Computed values

monoclinic Mo5V4 (C2/m), neutral vanadium vacancy defect (Va_{V}) (site 1 of 2), 36 atoms/cell by r2SCAN → density of states within about 0.4 eV of the Fermi level 0.740 states/eV per atom
orthorhombic SnZr5Ge2 (Fmmm), aluminum substitutional on germanium (Al_{Ge}), 1-in-8 replacement by r2SCAN → density of states within about 0.4 eV of the Fermi level 0.908 states/eV per atom
NpB12 (Fm-3m), C substituting for B, 2.08% C by rMS-RPBEl → density of states within about 0.4 eV of the Fermi level 0.382 states/eV per atom, spin polarisation near the Fermi level 47.55 %, net spin moment of the cell 11.47 μB, largest spin moment on one atom 2.872 μB
cubic ZrSc6S8 (Fm-3m), neutral zirconium-on-scandium antisite (Zr_{Sc}), 30 atoms/cell by PBEsol → density of states within about 0.4 eV of the Fermi level 0.473 states/eV per atom
trigonal Co5RhRu2 (P3m1) by LDA (remark: doubtful) → density of states within about 0.4 eV of the Fermi level 1.262 states/eV per atom, spin polarisation near the Fermi level -5.31 %, largest spin moment on one atom 1.608 μB
hexagonal In3Pd2Sc3 (P-62m), neutral indium-on-scandium antisite (In_{Sc}), 24 atoms/cell by OFR2 → density of states within about 0.4 eV of the Fermi level 0.558 states/eV per atom
monoclinic NiMgSi3 (C2/m), platinum substitutional on nickel (Pt_{Ni}), 1-in-10 replacement by HSE06 → density of states within about 0.4 eV of the Fermi level 0.197 states/eV per atom
hexagonal CoZrC (P-62m), neutral carbon vacancy defect (v_{C}) (9-fold site), 27 atoms/cell by BEEF-vdW → density of states within about 0.4 eV of the Fermi level 0.530 states/eV per atom, spin polarisation near the Fermi level 4.48 %, net spin moment of the cell 5.089 μB, largest spin moment on one atom 0.941 μB
rhombohedral NiLaO3 (R-3c), hafnium substitutional on nickel (Hf_{Ni}), 25% Hf doping by PBEsol+SOC → density of states within about 0.4 eV of the Fermi level 0.241 states/eV per atom, net spin moment of the cell 3.754 μB, largest spin moment on one atom 1.186 μB, largest orbital moment on one atom, in size 0.109 μB
6R-TaSe2 (R3m), Te substituting for Se (site 1 of 4), 1 in 16 by r2SCAN+D3(BJ) (remark: doubtful: the cells may differ in a second way, such as a distortion that only some of them made, so their differences needn't come from the stated change) → density of states within about 0.4 eV of the Fermi level 0.497 states/eV per atom
hexagonal Ti2Hf3Ge3 (P6_3/mcm) by r2SCAN+SOC → density of states within about 0.4 eV of the Fermi level 0.524 states/eV per atom
rhombohedral PtCo3Sc2 (R-3m) by r2SCAN → density of states within about 0.4 eV of the Fermi level 0.632 states/eV per atom, spin polarisation near the Fermi level -36.77 %, largest spin moment on one atom 1.504 μB
cubic NiRuSc2 (Fm-3m), magnesium substitutional on scandium (Mg_{Sc}), 1-in-16 replacement by HSE06 → density of states within about 0.4 eV of the Fermi level 0.295 states/eV per atom
monoclinic AgCa5 (C2/m), neutral native silver interstitial (Ag_{i}), 36 atoms/cell by PBEsol → density of states within about 0.4 eV of the Fermi level 1.055 states/eV per atom
Sc3Hf2Sb3 (P63/mcm) by mBEEF → density of states within about 0.4 eV of the Fermi level 0.615 states/eV per atom
orthorhombic Zn5Pd6Mg (Cmmm), neutral magnesium-on-zinc antisite (Mg_{Zn}) (site 3 of 3), 36 atoms/cell by PBEsol → density of states within about 0.4 eV of the Fermi level 0.241 states/eV per atom
monoclinic Al2AgY (C2/m), neutral yttrium vacancy defect (v_{Y}) (20-fold site), 36 atoms/cell by HSE06 → density of states within about 0.4 eV of the Fermi level 0.452 states/eV per atom
trigonal Zn7AuPt2 (P3m1), aluminum substitutional on platinum (Al_{Pt}) (8-fold site), 1-in-6 replacement by r2SCAN (remark: doubtful) → density of states within about 0.4 eV of the Fermi level 0.276 states/eV per atom
Y2Cr2CSi2 (C2/m) by SCAN+rVV10 → density of states within about 0.4 eV of the Fermi level 0.458 states/eV per atom
Fe3Co4Pt (I4/mmm), neutral Co-on-Fe antisite (14-fold site), 32-atom cell by vdW-DF2 → density of states within about 0.4 eV of the Fermi level 0.949 states/eV per atom, spin polarisation near the Fermi level -53.07 %, net spin moment of the cell 59.02 μB, largest spin moment on one atom 2.751 μB
tetragonal GaCu2AuS4 (I-42m), neutral native sulfur interstitial (S_{i}), 32 atoms/cell by HSE06 → density of states within about 0.4 eV of the Fermi level 0.395 states/eV per atom
orthorhombic Zn4AuSr2Ge3 (C222), potassium substitutional on strontium (K_{Sr}), 1-in-6 replacement by PBEsol → density of states within about 0.4 eV of the Fermi level 0.306 states/eV per atom
orthorhombic GaY3O (Cmcm), cadmium substitutional on gallium (Cd_{Ga}), 1-in-6 replacement by HSE06 → density of states within about 0.4 eV of the Fermi level 0.502 states/eV per atom
Heusler InAu2Zr, neutral oxygen at an interstitial site (O_{i}), 32 atoms/cell by HSE06 → density of states within about 0.4 eV of the Fermi level 0.293 states/eV per atom